DFT results

Q: What does GGA-PBEsol give for the band of the rock of CH3 bonded to C (the highest in wavenumber of 3 such; one mode per cell) at the reacting site after the step O-AlMe(OiPr)* + H2O → O-Al(OH)(OiPr)* + CH4 (earlier: AlMe2(OiPr) monomer binds at O-H and loses Me as CH4) on amorphous InGaZnO4 with 6.9 OH per nm² (1.2 nm² cell) (remark: not checked against measurements; one small patch, and a learned potential made the glass; the product may have lower forms)?
A: The IR intensity per cell with the field normal to the surface is 0.5 km/mol.

Q: What does HSE06 give for an O vacancy near the o-HfO2(100)/a-SiO2 interface (depth 4.5 Å in o-HfO2 (from interface 2), 3-fold Hf-coordinated site) (remark: one site in one model)?
A: The net spin magnetic moment in charge state 0 is 0.00 Bohr magnetons and the shortest Hf-Hf distance across the vacancy in charge state 0 is 3.42 Å.

Q: What does HISS + transition-state theory with a kT/h prefactor give for a threefold-coordinated Si with two Si and one O neighbours and a dangling bond, near the SiO2/Si(001) interface (model 3) (0.7 Å into the Si from interface 2, total charge 0, reaction: Si-H + HF → Si-F + H2) (remark: one path at one site in one model; an end point may not be fully relaxed; not checked against measurements)?
A: The log10 of the ZPE-corrected forward rate constant in s⁻¹ at 125 °C is -3.8 and the log10 of the ZPE-corrected forward rate constant in s⁻¹ at 400 °C is 3.2.

Q: What does r2SCAN+rVV10 give for a C atom (bonded to 4 F) of intact adsorbed CF4 on bare (0001) face of beta-Si3N4 (surface coverage 0.67 nm⁻²) (remark: the surface is metastable, as it has a lower form; at best metastable, as a reacted form is lower)?
A: The d_min(C–F) is 1.29 Å, the maximum C–F bond length is 1.43 Å and the height along the surface normal, measured from the adsorbate-free slab's topmost heavy atom is 2.3 Å.

Q: What does PBEsol on HSE06 geometries give for the chlorine–hafnium complex (Cl_{O}–Hf_{Zr}) in monoclinic ZrO2 (P21/c, monoclinic) (charge 0, spin 1/2, on the O site with 3 Zr at a mean 2.09 Å, about C1 symmetry, nucleus: Zr with 7 O at 2.06 to 2.29 Å, 3.12 Å from the atom with the most spin) (remark: not checked against measurements)?
A: The e²qQ/h (⁹¹Zr) is -8.52 MHz.

Task: estimate the r²SCAN result for an O atom (bonded to 3 In; 2.90 Å from the defect) at an O vacancy holding one H (charge +1; as H on metal; the missing O was bonded to 2 In and 1 Ga; nearest metals Ga at 1.9 Å, In at 2.3 Å, In at 2.6 Å, In at 3.2 Å and In at 3.4 Å) in amorphous indium-gallium oxide (2:1 In:Ga) (remark: such values missed their lab check; a learned potential made the glass).
Answer: C_Q(¹⁷O) 4.19 MHz and EFG asymmetry parameter η 0.24

Q: What does transition-state theory with Eckart tunneling on ωB97M-V//ωB97X-D3(BJ) give for the gas-phase abstraction Ru(CH3)Cp(CO)2 + NH2 → Ru(CH2)Cp(CO)2 + NH3 (remark: not checked against measurements)?
A: The log10 of the fraction of collisions leading to reaction at 100 °C (high-pressure limit) is -6.3, the log10 of the fraction of collisions leading to reaction at 200 °C (high-pressure limit) is -5.9, the log10 of the fraction of collisions leading to reaction at 300 °C (high-pressure limit) is -5.6 and the log10 of the fraction of collisions leading to reaction at 400 °C (high-pressure limit) is -5.4.

Task: estimate the HSE06 on r2SCAN geometries result for an In atom (bonded to 6 O; 3.22 Å from the defect) at interstitial H (charge +1; as a hydroxyl; nearest metals In at 2.4 Å, In at 2.6 Å, In at 2.7 Å, Ga at 2.8 Å and Ga at 2.8 Å) in non-crystalline In–Ga–Zn oxide with [In]:[Ga]:[Zn] = 4:1:1 (remark: such values missed their lab check, which had only other elements; a learned potential made the glass; includes a lasting rearrangement of the glass).
Answer: indium-115 quadrupolar coupling C_Q -251 MHz

Q: What does r2SCAN with a full core hole give for an O atom (neighbours Ga at 1.83 Å (which has 4 O), Ga at 1.89 Å (4 O), In at 2.16 Å (4 O)) in amorphous indium-gallium oxide (1:2 In:Ga) (undefected host, quenched structure no. 4, broadening width 1 eV, energies corrected to reproduce the experimental peak in ZnO) (remark: such values missed their lab check; a learned potential made the glass)?
A: The E_onset (O K-edge, σ = 0.25 Mb) is 532.56 eV, the O K-edge XAS centroid (528–548 eV) is 538.31 eV, the E_peak (O K-edge XAS, peak 1 of 3) is 534.5 eV, the energy of the 2nd of 3 maxima in the oxygen K-edge X-ray absorption spectrum is 536.6 eV and the photon energy at the 3rd of 3 O K-edge absorption maxima is 543.3 eV.

Q: What does RPBE ΔSCF on r2SCAN+rVV10 geometries give for a C atom (bonded to 3 H and C; one of 8 alike) of intact adsorbed Ti(OiPr)4 on bare NiSi(010), in the setting Pnma, whose b is the shortest axis (coverage 0.44 per nm²) (remark: its lab check passed, but had no case like this; the thin slab distorts; the surface is metastable, as it has a lower form; partly dissociated, with a bond stretched by over 18%)?
A: The C 1s binding energy (referenced to the Fermi level, calibrated to one measured line) is 285.33 eV.

Task: estimate the HSE06-D3(BJ)//r2SCAN+rVV10 result for the reaction O-H* + O-Mn(EtCp)* → (O)2Mn* + EtCpH (later ligand exchange; following O-H* + Mn(EtCp)2 → O-Mn(EtCp)* + EtCpH; the grafted Mn is bonded to one O and one OH of the surface) on a-SiO2 surface, OH coverage 4.1 nm⁻² (A = 1.45 nm² per surface cell) (remark: r2SCAN+rVV10 missed its lab check on barriers; one patch of a glass that a learned potential made; the reference surface isn't in its lowest form).
Answer: E_act, measured from the start of the reaction coordinate 0.43 eV, reverse activation energy from the adsorbed products 0.60 eV and E_a,overall incl. desorption (largest energy increase from any state to a later one) 1.29 eV

Q: What does r2SCAN on HSE06 geometries give for the silicon–vacancy complex (Si_{Ga}–V_{P}) in zinc-blende GaP (F-43m, cubic) (charge +1, spin 1/2, about Cs symmetry, nucleus: Ga with 4 P at 2.35 to 2.39 Å, 3.91 Å from the atom with the most spin, mean of 2 alike) (remark: this charge is never the stable one; the isotropic part lacks core polarization; in a test radical the isotropic part was over 25% off the all-electron value)?
A: The ⁶⁹Ga isotropic hyperfine coupling is 84.6 MHz and the ⁶⁹Ga anisotropic hyperfine parameter b (A∥ = a + 2b) is 7.51 MHz.